With r2SCAN+rVV10, we obtain for H-saturated Si(110) (one H bonded to each top Si atom) after 9.6 H per nm² has been adsorbed (1.25 nm^2 surface supercell) (remark: a rebuilt layer, which a real surface needn't reach; from a provisional projection) a mean ICOHP of the intact back bonds to Si before the modification (lifted surface Si bonded to 1 H of the added atoms) of -5.58 eV and a mean ICOHP of the intact back bonds to Si after the modification (lifted surface Si bonded to 1 H of the added atoms) of -5.59 eV.